LuRhPtAu (Pmmm, no. 47), using the ScRhPtAu cell parameters
functional: HSE06
lowest zone-center optical phonon frequency (negative if imaginary): 112.9 cm-1

TeBr$_{3}$ (Cm, no. 8), pressure: 2 GPa
functional: rVV10
lowest zone-center optical phonon frequency (negative if imaginary): 39.69 cm-1

AgGa$_{3}$As$_{2}$Se$_{2}$ (P-4m2, no. 115), +2.4% (110) biaxial strain
functional: LDA
lowest zone-center optical phonon frequency (negative if imaginary): 36.34 cm-1

TaPtGa (F-43m)
functional: PET-OMAD-S (machine-learned potential)
lowest zone-center optical phonon frequency (negative if imaginary): 175.4 cm-1
average κ$_{L}$ at room temperature: 23.09 W m-1 K-1
Tr(κ$_{L}$)/3 at room temperature with zero isotopic mass variance: 23.29 W m-1 K-1

ZrCoNiZn (F-43m, no. 216), under uniaxial strain of +1% in the [111] direction
functional: HSE06
lowest zone-center optical phonon frequency (negative if imaginary): 158.7 cm-1

CaMoN$_{2}$ (P6$_{3}$/mmc, no. 194)
functional: HSE06
lowest zone-center optical phonon frequency (negative if imaginary): 119.0 cm-1

Co$_{4}$PtAl$_{5}$ (P4/mmm, no. 123), +3.38% shear deformation between [110] and [001]
functional: HSE06
lowest zone-center optical phonon frequency (negative if imaginary): 48.52 cm-1

ZrAl$_{2}$Ga (I4/mmm, no. 139)
functional: PBEsol
lowest zone-center optical phonon frequency (negative if imaginary): 79.25 cm-1

Pb5S3Se2 (C2/m)
functional: r2SCAN
lowest zone-center optical phonon frequency (negative if imaginary): 24.75 cm-1

GeSiC$_{2}$ (P-6m2, no. 187), under uniaxial strain of -0.5% in the [11-20] direction
functional: r²SCAN+D3(BJ)
lowest zone-center optical phonon frequency (negative if imaginary): 31.82 cm-1

BeZn$_{4}$SeTe$_{4}$ (Imm2, no. 44), +0.75% (001) biaxial strain
functional: r2SCAN
lowest zone-center optical phonon frequency (negative if imaginary): 48.65 cm-1
mean electronic dielectric constant ε$_{∞}$: 7.437
polarization-averaged long-wavelength refractive index: 2.727

InMnGaF$_{6}$ (P312, no. 149), -1.5% (0001) biaxial strain
functional: HSE06
lowest zone-center optical phonon frequency (negative if imaginary): 48.84 cm-1

MnTe$_{2}$ (P-3m1, no. 164)
functional: BEEF-vdW
lowest zone-center optical phonon frequency (negative if imaginary): 83.62 cm-1

RbAgPtF$_{6}$ (P312, no. 149)
functional: PBEsol
lowest zone-center optical phonon frequency (negative if imaginary): 29.88 cm-1
mean electronic dielectric constant ε$_{∞}$: 2.434
polarization-averaged long-wavelength refractive index: 1.560
optical anisotropy Δn (n$_{e}$ − n$_{o}$): -0.168

Si$_{2}$CGe (P-4m2, no. 115), ε = -1.5% along [100], all other strain components zero
functional: PBEsol
lowest zone-center optical phonon frequency (negative if imaginary): 68.67 cm-1

SnSi$_{3}$ (Imm2, no. 44)
functional: CHGNet 0.3.0 (machine-learned potential)
lowest zone-center optical phonon frequency (negative if imaginary): 40.68 cm-1

Cd$_{5}$ZnSeS$_{3}$Te$_{2}$ (Cm, no. 8), -3% (010) biaxial strain
functional: r2SCAN
lowest zone-center optical phonon frequency (negative if imaginary): 31.76 cm-1

Ga$_{2}$Al$_{2}$BP$_{5}$ (R3m, no. 160), using the Ga$_{2}$Al$_{2}$BAs$_{5}$ cell parameters
functional: r2SCAN
lowest zone-center optical phonon frequency (negative if imaginary): 63.71 cm-1

Ti$_{4}$InAl (P-6m2, no. 187)
functional: PBEsol
lowest zone-center optical phonon frequency (negative if imaginary): 71.48 cm-1

HfW$_{4}$S$_{10}$ (C2/m, no. 12)
functional: r²SCAN+rVV10
lowest zone-center optical phonon frequency (negative if imaginary): 43.82 cm-1

CuAsTe (Pmn2$_{1}$, no. 31)
functional: PBEsol
lowest zone-center optical phonon frequency (negative if imaginary): 55.01 cm-1
e-ph coupling constant: 0.426
electron mean free path (EMFP) at room temperature: 7.034 nm

Ag$_{3}$NbSe$_{2}$Te$_{2}$ (Cmm2, no. 35)
functional: HSE06
lowest zone-center optical phonon frequency (negative if imaginary): 37.59 cm-1

La2AgGa3 (P3m1), at 1.5 GPa
functional: HSE06
lowest zone-center optical phonon frequency (negative if imaginary): 88.40 cm-1

Na$_{3}$AuO (Pm-3m, no. 221)
functional: BLYP+D3(BJ)
lowest zone-center optical phonon frequency (negative if imaginary): 109.6 cm-1